First-principles data

revPBE+U predicts that γ-CuBr (110) [No. 216] (7.9-Å-thick slab) (remark: doubtful: the cells may differ in a second way, such as a distortion that only some of them made, so their differences needn't come from the stated change) has an ionization energy of 5.79 eV.